At the RPBE level, diffusion of Sc along the (11-21)[1-100] symmetric tilt GB in hcp Ru (remark: the same calculation in r2SCAN missed its lab check) shows an Ea along [1-100], with any defect formation energy included of 3.01 eV, an Ea along [11-2-6], with any defect formation energy included of 3.01 eV, an activation energy difference relative to bulk diffusion, along the easiest direction of -1.45 eV and an activation energy in the easiest direction minus the bulk value, plus the segregation energy of -2.00 eV. At the r²SCAN+rVV10 level, the ligand transfer F* + CF3COOH → CF3COO* + HF, which hands CF3COO to a top Li atom (originally bonded to 5 F) on LiF(100) (1.18 nm² cell) (remark: not checked against measurements) shows a binding energy of the reactant on the surface before reaction (negative if bound) of -0.72 eV. At the LAK on r²SCAN geometries level, a Ga atom (bonded to 4 O; 3.51 Å from the defect) at an O vacancy (charge +2; the missing O was bonded to 4 Ga; nearest metals Ga at 2.0 Å, Ga at 2.1 Å, Ga at 2.5 Å, Ga at 2.7 Å and Ga at 3.1 Å) in amorphous Ga2O3 (remark: such values missed their lab check; a learned potential made the glass) shows a ⁷¹Ga C_Q of -15.8 MHz. According to G0W0@ωB97X-D3(BJ)//ωB97X-D3(BJ), gaseous Ir(CO)4 (name: tetracarbonyliridium) (remark: not checked against measurements) has an ionisation energy of occupied level 13, counted from the highest, degenerate levels grouped of 19.5 eV, an ionisation energy of occupied level 14, counted from the highest, degenerate levels grouped of 20.2 eV and an ionisation energy of occupied level 15, counted from the highest, degenerate levels grouped of 35.1 eV. According to HSE06, carbon on the oxygen site neighboring chlorine on the oxygen site (C_O–Cl_O) in monoclinic zirconia [P2_1/c] (charge 0, spin 1/2, on the O site with 4 Zr at a mean 2.21 Å and the O site with 3 Zr at a mean 2.09 Å, about C1 symmetry, nucleus: Zr with 5 O at 2.06 to 2.26 Å, 1 C at 2.31 Å and 1 Cl at 2.43 Å, 2.31 Å from the atom with the most spin) (remark: this charge is never the stable one) has a f-electron spin density integrated over the atomic PAW sphere of 0.001 electrons. According to HSE06, interstitial Ir in monoclinic HfO2 [P21/c] (charge 0, spin 1/2, about C1 symmetry, nucleus: O with 1 Ir at 2.07 Å and 3 Hf at 2.15 to 2.20 Å, 2.07 Å from the atom with the most spin) (remark: this charge is never the stable one) has a principal component of A(¹⁷O) with the smallest absolute value of -6.71 MHz, an oxygen-17 hyperfine interaction tensor eigenvalue with the middle absolute value of -8.27 MHz, a largest-magnitude principal value of the ¹⁷O hyperfine tensor of -10.5 MHz and a core spin-polarisation contribution to A_iso(¹⁷O) of -0.41 MHz. According to optB88-vdW//rev-vdW-DF2, Mo(C6H6)(CO)3(a) → Mo(CO)3(a) + C6H6(a) on hydrogen-precovered molybdenum (110) at 11.4 H nm⁻² (1.75 nm² cell) (remark: the same calculation in rev-vdW-DF2 missed its lab check on clean surfaces' barriers; the surface itself rearranges; only an estimate, as no saddle converged) has a forward activation barrier from the adsorbed reactant of 4.19 eV and a TS energy vs. gas-phase reactant of -0.04 eV. According to transition-state theory on rev-vdW-DF2//r²SCAN+rVV10, the etch step (*O)3Si(CH3) + HCl(g) → (*O)3SiCl + CH4(g) (HCl replacing CH3) on hydroxylated α-cristobalite SiO2(101) (4.9 OH/nm², single silanols) (1.63 nm² cell) (remark: r2SCAN+rVV10 missed its lab check on barriers) has a log10 of the elementary-step rate constant in s⁻¹ from the adsorbed state at T = 25 °C of -22.0, a log10 of the elementary-step rate constant in s⁻¹ from the adsorbed state at T = 250 °C of -7.2 and a log10 of the elementary-step rate constant in s⁻¹ from the adsorbed state at T = 600 °C of 0.6. At the DD-r²SCAN level, rhodium on the tin site (Rh_Sn) in cassiterite (tin dioxide) (in its lowest form at each charge) (remark: the supercell may bias an open shell's anisotropy; not checked against measurements) shows a formation energy sensitivity to equibiaxial tensile strain in the (001) plane for the defect with charge 0, ∂E_form/∂ε of 95 meV/% and a dE_f/dε (uniaxial stress ∥ [100], tensile ε > 0, q = 0) of 19 meV/%. According to HSE06-D3//r²SCAN+rVV10, PH3/GaAs(110)-(OH,H) with one OH on every top Ga and one H on every top As (coverage 0.74 per nm², intact) (remark: not checked against measurements; the surface is metastable, as it has a lower form) has an electronic adsorption energy ΔE_ads, exothermic negative of -0.35 eV. According to CCSD(T)//ωB97X-D3(BJ), the gas-phase dissociative electron attachment e⁻ + ScCl2(NMe2) → ScCl(NMe2)⁻ + Cl (remark: not checked against measurements; spin-contaminated) has a thermochemical threshold at 0 K of 4.39 eV. According to PW6B95-D3(BJ)//ωB97X-D3(BJ), an intermediate in the gas-phase formation of Ni(NH2)2Cl2 from NiCl2 and N2H4 via oxidative addition (triplet, with both the old and the new bonds) (remark: not checked against measurements) has a relative enthalpy ΔH at 298 K (isolated reactants taken as zero) of -111.8 kJ mol⁻¹. At the r²SCAN+rVV10 with HSE06 band edges level, a bismuth substitutional on aluminum in ordered AlSb0.5As0.5 [P-4m2, #115] (atomically ordered alloy) (remark: spin-orbit coupling matters here, and is left out) shows a (0/1+) level relative to the valence band maximum of 0.60 eV and a donor ionization energy (0/1+) of 0.73 eV. According to rev-vdW-DF2, an ordered monolayer of the thiol C18H38S (R-SH → RS* + ½ H2, R = octadecyl) on bare θ-TaN(0001), ending in Ta (4.48 molecules per nm², 1 per cell) (remark: this kind of calculation missed its lab check; such tilts were far too large) has a tail tilt angle θ from the surface normal of 41 °. According to r2SCAN, an aluminum-site vacancy neighboring hydrogen at an interstitial site (V_Al–H_i) in rhombohedral lanthanum aluminate [R-3c] (charge -2, C1 symmetry) (remark: the structure changed as it relaxed) has a d(H–O) at the defect of 0.979 Å, a H···A distance (A = nearest acceptor faced by the defect H, here O) of 2.144 Å and a net μ_spin of 0 μB. At the PBEsol (partly with r²SCAN force constants) + T-matrix and Boltzmann transport level, iron on the silicon site (Fe_Si) in 4H-silicon carbide (4H polytype, hexagonal (h) Si site, charge +2, 2 unpaired electrons, no free-carrier scattering, 1e20 defects/cm³, averaged over directions) (remark: the same calculation in r2SCAN missed its lab check on dopants that give free carriers; leaves out scattering by the defect's spin or reorientation; from a small supercell, whose images affect the defect strongly; sensitive to a small gap between the defect's levels) shows a κ_lat at 300 K with the defects modeled as pure mass disorder of 277 W m-1 K-1. At the LAK on r²SCAN geometries level, an O atom (bonded to 4 In; 3.37 Å from the defect) at an O vacancy holding one H (charge +1; as H on metal; the missing O was bonded to 3 In and 1 Ga; nearest metals In at 2.2 Å, In at 2.2 Å, In at 2.2 Å, Ga at 2.3 Å and Ga at 4.0 Å) in amorphous indium gallium oxide with an atomic In:Ga ratio of 2:1 (remark: such values missed their lab check; a learned potential made the glass) shows a ¹⁷O NMR quadrupolar coupling parameter C_Q of -1.53 MHz. According to r2SCAN, antimony impurity at the CSL Σ3 (111)[1-10] symmetric tilt boundary in face-centred cubic copper (most stable site, one solute atom per 0.66 nm²) has a solute-to-nearest-Cu distance for the Sb solute of 2.61 Å, a Bader charge on the Sb solute atom of 0.08 e and a Sb solute Voronoi volume of 12.7 Å³. At the harmonic transition-state theory on RPBE//rev-vdW-DF2 level, Ir(acac)(CO)2* → Ir(CH3C(O)CC(CH3)O)(CO)2* + H* on Ir(111) with 11.2 preadsorbed Al atoms per nm² (1.61 nm² cell, acac: acetylacetonate) (remark: the barrier may be far too high, as the path may not begin at the reactant's lowest pose; the surface itself rearranges; the search may have missed a lower arrangement of the layer; the barrier may be too low, as DFT didn't follow the whole path; may be too fast, as any rise to the separated fragments isn't counted) shows a log10 of the reactive sticking coefficient at 300 °C of -4.1. According to DD-PBE0 on HSE06 geometries, Ga on Al's site next to Mg on Al's site in α-Al2O3 [R-3c] (charge 0, spin 1/2, about C1 symmetry, nucleus: Ga with 5 O at 1.84 to 2.08 Å, part of the defect, 2.33 Å from the atom with the most spin) has a ⁶⁹Ga quadrupole coupling constant of 26.8 MHz and a spin-up minus spin-down electron count in the atom's Voronoi cell of 0.000 electrons. At the HSE06 on r²SCAN+rVV10 geometries level, the 180° domain wall on (11-20) in wurtzite AgI (the armchair inversion boundary) (remark: not checked against measurements; the functionals may have ended in unlike forms of the wall; a lower form on the path isn't counted) shows a DW energy of 81.1 mJ/m². According to optB88-vdW//rev-vdW-DF2, the reaction Rh(C2H4)2Cp(g) + 5 HCOOH(g) → Rh(s) + 2 C2H4(g) + 10 CO(g) + 15/2 H2(g) (remark: this method missed its lab check, putting depositions too far uphill) has a ΔEel for the reaction of 11.06 eV, a Gibbs free energy change at 200 °C for gaseous reactants and products each at 1 bar of -0.10 eV, a Gibbs free energy change at 300 °C for gaseous reactants and products each at 1 bar of -1.99 eV and a Gibbs free energy change at 400 °C for gaseous reactants and products each at 1 bar of -3.89 eV. According to r2SCAN, Cu at the Σ19 (331)[1-10] symmetric tilt grain boundary in fcc Al (substituting for Al 1.3 Å from the boundary plane, one solute atom per 0.87 nm²) (remark: this method missed its lab check) has a segregation energy from substitutional solution in bulk aluminum (negative when the solute is bound) of -0.24 eV. According to PBEsol, wurtzite-structure BeO with 25% of its cation sites occupied by Zn (stress-free, one quasi-random Be36Zn12O48 cell, single domain) (remark: not checked against measurements) has a d33 of 2.5 pm/V, a d31 of -1.4 pm/V, a d15 of -2.1 pm/V and a film piezoelectric modulus d33,f under substrate clamping, along c of 1.70 pm/V. According to ωB97X-D3(BJ), TS(Ru(CH2CHCH2)2 + SiH2Cl2 → Ru(CH2CHCH2)2(SiH2Cl)Cl, gas-phase oxidative addition) (singlet path, step 2 of 2) has an absolute frequency of the imaginary mode of 163 cm-1, a r_Ru–H (extra reactant–reactant bond) of 1.81 Å, a MBO(Ru–H) for the additional bond between reactants 1 and 2 of 0.31, a r_C–Si (extra reactant–reactant bond) of 2.41 Å, a MBO(C–Si) for the additional bond between reactants 1 and 2 of 0.39 and a net charge of the first reactant fragment from Hirshfeld population analysis of 0.17 e. At the r²SCAN+rVV10 level, the reaction SiH2Cl2(g) + H* → SiH2Cl* + HCl(g) (exchange with a surface group; the molecule's Cl atom bonds to the surface group's H atom, and the rest of the molecule stays on the surface) at a surface N adatom on H-terminated GaN(0001)-(2×2) with N adatoms (1.05 nm² cell) (remark: not checked against measurements; a higher saddle may lie on the way; the saddle covers only a later part of the step; the saddle may be that of another motion) shows an Ea from the start of the path of 2.48 eV, an ETS relative to separated reactants of -0.52 eV and an overall kinetic barrier for reaction and desorption (largest cumulative climb between any state and a later one) of 2.90 eV. At the rev-vdW-DF2 level, the surface reaction SiH3CH3(a) → CH3(a) + SiH3(a) on Si-terminated NiSi2(111) with Cl preadsorbed at 9.5 atoms nm⁻² (1.15 nm² cell) (remark: this method missed its lab check on clean surfaces' barriers; the barrier may be too high, as the path starts above the reactants' lowest state; the surface itself rearranges; the layer rearranges into a higher form than its reference, and a lower one may exist) shows a TS energy vs. gas-phase reactant of 2.80 eV and an ETS(covered) − ETS(clean), both relative to the gas phase of 1.48 eV. According to LAK ΔSCF on r²SCAN geometries, an In atom (with a share of the trapped electrons; neighbours O at 2.06, 2.14, 2.26 and 2.35 Å; nearest metal Ga at 2.60 Å; 3.8 Å from the defect) at interstitial H (charge -1; as a hydroxyl; nearest metals Zn at 2.3 Å, Zn at 2.4 Å, Zn at 2.6 Å, Ga at 2.8 Å and Ga at 3.5 Å) in a-In–Ga–Zn–O with cation ratio In:Ga:Zn = 1:2:1 (remark: not checked against measurements; a learned potential made the glass; metals trap two of the electrons, and in HSE06 such forms are almost never as stable as charge +1; includes a lasting rearrangement of the glass; without the cell's charged background, about 0.2 eV higher per unit of positive charge) has a ΔEB(In 3d) with respect to the pristine-film In average of -0.26 eV. According to r2SCAN, an O atom (bonded to 2 In and 2 Zn at 1.87 to 2.17 Å) in amorphous indium zinc oxide with an atomic In:Zn ratio of 1:2 (defect-free, quenched sample 4) (remark: such values missed their lab check; a learned potential made the glass) has a ¹⁷O NMR quadrupolar coupling parameter C_Q of 0.99 MHz and an asymmetry ηQ of the quadrupole coupling tensor of 0.34. At the transition-state theory on r²SCAN+rVV10 level, the reaction C2H4(g) → C2H4* (addition to dangling bonds; one C atom bonds to each site) at two top atoms that face each other across a trough (bare Ge and bare Ge) on otherwise H-covered Ge(110) (1.36 nm² cell) (remark: this method missed its lab check on barriers) shows a log10 of the reaction rate per free site in s⁻¹ from the gas at 1 Torr and 300 °C of 4.3, a log10 of the reaction rate per free site in s⁻¹ from the gas at 1 Torr and 400 °C of 4.0, a log10 of the reaction rate per free site in s⁻¹ from the gas at 1 Torr and 500 °C of 3.7, a log10 k_ads→TS (k in s⁻¹) at 300 °C of 11.1, a log10 k_ads→TS (k in s⁻¹) at 400 °C of 11.3 and a log10 k_ads→TS (k in s⁻¹) at 500 °C of 11.5. At the r²SCAN+rVV10 level, Si2H6 adsorbed on Si(100)-(2×1), with one NH2 and one H on each dimer, and every NH2 on the same side of the row (coverage 0.85 per nm², intact) (remark: not checked against measurements; at best metastable, as a reacted form is lower in r2SCAN+rVV10) shows an electronic adsorption energy ΔE_ads, exothermic negative of -0.31 eV. According to r²SCAN+rVV10, the reaction Si-CH3 + H2S → Si-SH + CH4 of one molecule with one Si-CH3 bond in porous organosilicate glass (SiCOH) with two methyl groups to three Si (modelled as Si27C18O45H54) (mean over 3 typical bonds) (remark: this method missed its lab check on reaction energies; the glass is a bond-switching model) has a reaction energy ΔE (from the isolated molecule and bare glass, byproduct released as gas, negative if favorable) of -0.64 eV.